First-principles data

compound  symmetry  method  mean distance from Br to its 2 nearest neighbours [Å]
KMgSbBr₅Cl  P1, triclinic  hybrid DFT (HSE06)  2.750